GaMg6Li (Amm2), (100) face
functional: the study of adsorption in HSE06 (starting from r2SCAN's structures)
remark: on one of two sides that nearly tie
adsorption energy of Cl by HSE06: -1.963 eV

Hf2Al3C4 (P63/mmc), (0001) surface
functional: the study of adsorption in HSE06 (starting from r2SCAN's structures)
adsorption energy of Cl by HSE06: -2.58 eV
adsorption energy of NH3 by HSE06: -1.40 eV
adsorption energy of Cl less that of NH3 by HSE06: -1.18 eV

GaMg7 (P-6m2), (0001) face
functional: the study of adsorption in HSE06 (starting from r2SCAN's structures)
adsorption energy of Cl by HSE06: -1.886 eV

alpha-titanium carbosilicide, (10-10) face
functional: the study of adsorption in HSE06 (starting from r2SCAN's structures)
adsorption energy of Cl by HSE06: -1.886 eV

Ga3IrTi2 (P6_3/mmc), (11-20) face
functional: the study of adsorption in HSE06 (starting from r2SCAN's structures)
adsorption energy of Cl by HSE06: -2.214 eV

Sm3Mg7Ga4 (C2/m), (112) surface
functional: the study of adsorption in HSE06 (starting from r2SCAN's structures)
adsorption energy of Cl by HSE06: -2.523 eV

Ti2GaC MAX phase (P63/mmc), (10-10) surface
functional: the study of adsorption in HSE06 (starting from r2SCAN's structures)
adsorption energy of Cl by HSE06: -2.17 eV